Compound	Space group	System	Theory	Calculated smallest direct gap [eV]
K$_{3}$InCl$_{6}$	Fm$\bar{3}$m	3 GPa	HSE06@PBE	5.548